RPBE//rev-vdW-DF2 run on H-covered Ru(0001) surface (atomic H adlayer), A = 1.02 nm² finished: mean formation energy per adsorbate (1.0 per nm², against H2(g)) = -0.47 eV, mean formation energy per adsorbate (3.9 per nm², against H2(g)) = -0.47 eV, mean formation energy per adsorbate (7.9 per nm², against H2(g)) = -0.44 eV, mean formation energy per adsorbate (9.8 per nm², against H2(g)) = -0.43 eV, mean formation energy per adsorbate (11.8 per nm², against H2(g)) = -0.42 eV, mean formation energy per adsorbate (13.8 per nm², against H2(g)) = -0.41 eV
HSE06 on r2SCAN geometries run on gallium(III) phosphide (GaP) (F-43m, No. 216), 1/6[11-2](111) slip, glide set, p = 10×10²⁰ cm⁻³ (remark: not checked against measurements) finished: unstable stacking fault energy (relaxed only along the normal) = 1145 mJ/m², fault energy after the whole slip (relaxed only along the normal) = 34.8 mJ/m²
PBE0-D3(BJ)/SMD//B3LYP-D4 run on aqueous cleavage of the Si-O bond of Si(OH)-O at a corner of the cage Si4O6, whose other corners bear H (a cluster model of SiO2) by water, extra explicit H2O: 3, medium: pure water, mechanism: associative (remark: this method missed its lab check) finished: Gibbs energy of the reactant complex relative to the separated reactants (25 °C) = 9.6 kJ/mol, Gibbs energy of the first transition state relative to the separated reactants (Si-O forms, 25 °C) = 41.8 kJ/mol, Gibbs energy of the first intermediate relative to the separated reactants (adduct, 25 °C) = 26.7 kJ/mol, Gibbs energy of the second intermediate relative to the separated reactants (adduct, 25 °C) = 40.8 kJ/mol, Gibbs energy of the third transition state relative to the separated reactants (Si-O breaks and H transfer, 25 °C) = 58.3 kJ/mol, Gibbs energy of the product complex relative to the separated reactants (25 °C) = -64.2 kJ/mol
HSE06 run on alpha-arsenic(III) telluride, Ru incorporated on the As sublattice, at the 4i position with 6 Te nearest neighbours at 2.87 Å on average (remark: spin-orbit coupling matters here, and is left out; less sure for a partly filled d or f shell; this method missed its lab check) finished: transition level above valence band (0/-1) = 0.29 eV, transition level below conduction band (0/-1) = 0.47 eV
ωB97M-V//ωB97X-D3(BJ) run on gaseous OsBr3, name: osmium tribromide finished: change in the cation's energy on relaxing from the neutral's geometry = -0.42 eV, change in the anion's energy on relaxing from the neutral's geometry = -0.45 eV
HSE06 run on hafnium zirconate (HfZrO4) (Pc, No. 7), W incorporated on the Hf sublattice, spin-polarized, total moment 3 μB at charge state -1 and 2 μB at charge state -2 (remark: one charge is never the lowest (negative U); such values missed their lab check) finished: relaxation energy (charge -1, from the geometry of charge -2) = 1.23 eV, Huang Rhys factor (charge -1, from the geometry of charge -2) = 44, effective phonon energy (charge -1, along the -1/-2 configuration coordinate) = 23 meV, effective phonon energy (charge -2, along the -1/-2 configuration coordinate) = 25 meV
PBEsol ΔSCF on r2SCAN+rVV10 geometries run on pristine MgO(100), N atom (in H9NSi3; bonded to 3 Si, and to Mg of the surface) of reacted trisilylamine (rearranged), adsorbed at an areal density of 0.71/nm² (remark: not checked against measurements; other products may be lower) finished: core-level N 1s binding-energy shift (relative to N bonded to 3 Si in gaseous SiH3(NSi2H6)) = -2.49 eV
ωB97M-V/SMD//B3LYP-D4 with 12 explicit outer waters run on aqueous [Cu(H2PO4)2(H2O)3] complex, square pyramidal, doublet, ligand bound by 2 phosphoryl O, protonated at phosphoryl O ×4; ligand, in any protonation state: phosphate finished: total intrinsic atomic orbital charge on the outer waters = 0.22 e
PBE0-D3(BJ) run on gas-phase reaction Y(iBu)3 → YH(iBu)2 + Me2C=CH2 (remark: not checked against measurements) finished: reaction enthalpy at 298 K = 106.1 kJ/mol, reaction entropy at 298 K and 1 bar = 176 J/(mol K)
r2SCAN with HSE06 band edges run on zinc-blende ZnSe (F-43m, No. 216), Al at an interstitial site (remark: a lower state may be missing; the guest may have taken a host atom's site) finished: zero phonon line (hole capture at charge +1) = 1.22 eV, relaxation energy (hole capture at charge +1) = 0.45 eV, mean phonon energy (hole capture at charge +1) = 32 meV, lower bound on the Huang Rhys factor (hole capture at charge +1) = 13.9, classical barrier to nonradiative capture (hole capture at charge +1) = 0.33 eV, emission width at 300 K (hole capture at charge +1) = 0.38 eV
a collision-limit estimate on PBE0-D3(BJ) run on gas-phase reaction TaCl5(NMe3) → TaCl5 + NMe3 (remark: not checked against measurements) finished: log10 of an upper bound on the high-pressure rate constant in s⁻¹ (200 °C) = 8.2, log10 of an upper bound on the high-pressure rate constant in s⁻¹ (300 °C) = 10.0, log10 of an upper bound on the high-pressure rate constant in s⁻¹ (400 °C) = 11.2
r2SCAN+rVV10//rev-vdW-DF2 run on CH3CCC(CH3)O* on Mo(110) (remark: the same calculation in rev-vdW-DF2 missed its lab check) finished: adsorption energy (negative if bound) = -5.38 eV, formation energy (against CH4(g), H2O(g) and H2(g)) = 2.92 eV
HSE06-D3(BJ)//r2SCAN+rVV10 run on 4H-SiC(0001):H (1 H per top Si), etch step (*C)3SiH + H2O(g) + H2O(g) → (*C)3Si(OH) + H2(g) + H2O(g) (H2O replacing H, with a second H2O as the proton's relay), in-plane cell area of 0.98 nm² (remark: on the hexagonally stacked one of this polytype's two terraces) finished: lowest unoccupied level of the slab (after the step, with any gaseous product gone, relative to vacuum) = -2.99 eV
LAK + defect scattering theory run on IrAl intermetallic (Pm-3m, No. 221), off-center N on the Al site (remark: not checked against measurements) finished: residual resistivity in the dilute limit = 41.3 μΩ cm per at.%
HSE06 on r2SCAN geometries run on InGaZnO4 in the amorphous phase, H atom (neighbours Ga at 1.67 Å (which has 3 O), Zn at 1.69 Å (3 O); nearest O at 2.48 and 2.51 Å; H at 2.27 Å) at an O vacancy holding two H (charge 0; as two H on metals; the missing O was bonded to 3 In and 1 Ga; nearest metals Ga at 1.7 Å, In at 2.1 Å, In at 2.3 Å, In at 2.6 Å and Zn at 3.4 Å) (remark: such values missed their lab check, which had only other elements; a learned potential made the glass) finished: quadrupole coupling C_Q of ²H = 0.099 MHz, field-gradient asymmetry η = 0.03
ωB97M-V//ωB97X-D3(BJ) run on the gas-phase dissociation GeBrI → GeI + Br (remark: not checked against measurements) finished: bond dissociation energy at 0 K = 3.27 eV
B2GP-PLYP-D3(BJ)//ωB97X-D3(BJ) run on reaction Ir(CO)(N2)(g) → Ir(N2)(g) + CO(g) (remark: not checked against measurements) finished: bond dissociation energy at 0 K = 3.01 eV
ωB97X-D3(BJ) run on gaseous GeCl3Br⁺, doublet, cation of: bromotrichlorogermane finished: zero-point energy = 0.145 eV, lowest harmonic wavenumber = 90 cm-1, highest harmonic wavenumber = 544 cm-1
HSE06 on r2SCAN geometries run on non-crystalline In–Ga–Zn oxide with [In]:[Ga]:[Zn] = 3:1:1, Ga atom (with a share of the trapped electrons; neighbours O at 1.87, 1.91 and 1.95 Å; nearest metal In at 2.63 Å; 1.64 Å from the defect) at an O vacancy holding one H (charge -1; as H on metal; the missing O was bonded to 2 In and 2 Zn; nearest metals Ga at 1.6 Å, In at 1.6 Å, Zn at 2.1 Å, Ga at 3.2 Å and Zn at 3.4 Å) (remark: such values missed their lab check; a learned potential made the glass; it may ionize in a larger cell; metals trap two of the electrons, and in HSE06 such forms are almost never as stable as charge +1) finished: quadrupole coupling C_Q of ⁷¹Ga = -19.6 MHz, field-gradient asymmetry η = 0.59
r2SCAN+rVV10//rev-vdW-DF2 run on RhH(PF3)4* → Rh(PF3)4* + H* step on the Si-terminated RhSi(011) slab (MnP prototype, axes b < a < c) (remark: the same calculation in rev-vdW-DF2 missed its lab check) finished: activation barrier from the adsorbed reactant = 0.24 eV, energy of the transition state relative to the gas-phase reactant = -0.55 eV
RPBE run on the Σ13 (31-40) twin boundary in WC-type WC (remark: not checked against measurements) finished: grain boundary energy = 3.033 J/m²
rev-vdW-DF2 run on CH3NCH adsorbate on IrSi(011) with Si termination, indexed with axes b < a < c finished: net Bader charge on the adsorbate = -0.50 e, work function change on adsorption (one adsorbate per 1.57 nm²) = -0.59 eV, highest harmonic wavenumber of the adsorbate = 3026 cm-1
RPBE//PBE0-D3(BJ) run on the gas-phase reaction Al(CH3)2I → Al(CH3)I + CH3 (remark: not checked against measurements) finished: reaction enthalpy at 298 K = 298.6 kJ/mol
HSE06 on r2SCAN geometries run on amorphous In-Ga-Zn oxide (In:Ga:Zn = 1:2:1), O atom (bonded to 2 In, 1 Ga and 1 Zn; 3.77 Å from the defect) at interstitial H (charge +1; as a hydroxyl; nearest metals In at 2.7 Å, Ga at 2.9 Å, In at 2.9 Å, Ga at 3.2 Å and Ga at 3.3 Å) (remark: such values missed their lab check; a learned potential made the glass; includes a lasting rearrangement of the glass) finished: quadrupole coupling C_Q of ¹⁷O = -0.71 MHz
PBEsol at r2SCAN's lattice run on monoclinic HfO2 (P21/c), N on O's site next to Sr on Hf's site, charge -1, at a 3-fold site of O, C1 symmetry finished: bond length N-O (at the defect) = 1.523 Å
r²SCAN run on beta-Si3N4 (P63/m), Ir on Si's site, net spin 2 μB at charge -1 and 1 μB at charge -2 (remark: the spin is unsure; such values missed their lab check) finished: relaxation energy (charge -1, from the geometry of charge -2) = 0.83 eV, Huang Rhys factor (charge -1, from the geometry of charge -2) = 41, effective phonon energy (charge -1, along the -1/-2 configuration coordinate) = 16 meV, relaxation energy (charge -2, from the geometry of charge -1) = 0.77 eV, Huang Rhys factor (charge -2, from the geometry of charge -1) = 28, effective phonon energy (charge -2, along the -1/-2 configuration coordinate) = 22 meV
ωB97M-V//ωB97X-D3(BJ) run on gaseous Ni(MeCp), name: (methylcyclopentadienyl)nickel (remark: a ground state's spin is unsure) finished: Ni 4s share of the extra electron's orbital in the relaxed anion = 74 %, share of the extra electron's orbital in the relaxed anion that lies outside the free atoms' occupied shells = 23 %, root-mean-square radius of the extra electron's orbital in the relaxed anion = 2.4 Å
r2SCAN+rVV10 run on pristine α-Al2O3(0001), ligand transfer O* + SF4 → O-SF3* + F*, which hands F to a top Al atom (originally bonded to 3 O), cell area 1.37 nm² (remark: other bonds change too) finished: length of the new F-Al bond in the product = 1.67 Å, length of the new S-O bond in the product = 1.98 Å
LAK on r2SCAN geometries run on amorphous In-Zn-O with In:Zn = 1:2, O atom (bonded to 2 In and 1 Zn; to 2 In and 2 Zn without the defect; 3.46 Å from the defect) at an O vacancy holding one H (charge +1; as H on metal; the missing O was bonded to 1 In and 2 Zn; nearest metals Zn at 1.9 Å, In at 2.0 Å, Zn at 2.0 Å, In at 3.2 Å and Zn at 3.3 Å) (remark: such values missed their lab check; a learned potential made the glass) finished: quadrupole coupling C_Q of ¹⁷O = 5.13 MHz
r2SCAN+rVV10 run on ZrO2 with the monoclinic P21/c structure and dual cation substitution by Ga (3.12%) and Nb (3.12%), fully relaxed, single Zr30GaNbO64 SQS (remark: not checked against measurements) finished: calculated band gap (counting any defect levels) = 3.5 eV
r²SCAN run on rutile stannic oxide (P42/mnm, No. 136), Ce incorporated on the Sn sublattice finished: distance from the Ce atom to its nearest neighbour, O (charge 0) = 2.19 Å, displacement of the Ce atom from the lattice site (charge 0) = 0.00 Å
rev-vdW-DF2 run on the reaction CCHCHCC* → CHCHCC* + C* on Al/Co-terminated CoAl(110) (remark: not checked against measurements) finished: reaction energy (each species adsorbed separately) = 0.69 eV